Calculated properties

At the rev-vdW-DF2 level, an ordered monolayer of the thiol C12H10S (R-SH → RS* + ½ H2, R = biphenyl-4-yl) on pristine Ni(111) (surface density 3.85 molecules per nm², 2 in each cell) (remark: this kind of calculation missed its lab check; such changes were mostly too negative) shows a work function shift relative to the uncoated surface of -1.49 eV.